First-principles data

Task: estimate the HSE06 hybrid DFT result for a C-for-S substitution in ordered GeSe$_{0.25}$S$_{0.75}$ (P$\bar{1}$, no. 2) (ordered alloy, Wyckoff position 2i, coordinated by 3 Ge at an average distance of 2.43 Å).
Answer: closest carbon–germanium distance, charge state -2 2.02 angstrom and C off-site displacement, q = -2 0.28 angstrom